{"compound": "rhombohedral V₂MoC₂", "space_group": "R3̄m, rhombohedral", "method": "PET-OMAD-S (machine-learned potential)", "Voigt–Reuss–Hill shear modulus [GPa]": 119.6, "Young's modulus (Voigt–Reuss–Hill average) [GPa]": 308.4, "second-order elastic constant C11 [GPa]": 434.6, "second-order elastic constant C12 [GPa]": 122.0, "second-order elastic constant C13 [GPa]": 167.8, "second-order elastic constant C33 [GPa]": 411.0}